Simulation summary

[DFT (r2SCAN)] InLaYAl (space group F-43m): frequency of the lowest Γ-point optical mode (negative values denote imaginary frequencies) = 124.4 1/cm